{"compound": "amorphous SiO2 with 4.1 F per nm²", "system": "etch step (*O)2SiF2 + CF4(g) → (*O)SiF3 + *OCF3 (CF4 breaking the Si-O back bond; once the site has reacted with 1 HF), at the Si that starts bonded to F at 1.56, F at 1.57, O at 1.60 and O at 1.60 Å, whose 1.60 Å bond breaks, 1.45 nm² cell", "method": "r²SCAN+rVV10", "remark": "one patch of a glass that a learned potential made; one site of one small amorphous model; the surface is metastable, as it has a lower form", "Si-F distance at the transition state (a bond that the reaction forms) [Å]": 1.70, "O-C distance at the transition state (a bond that the reaction forms) [Å]": 2.43, "fluorine–carbon separation in the transition state for the bond that breaks [Å]": 2.27, "silicon–oxygen separation in the transition state for the bond that breaks [Å]": 1.72}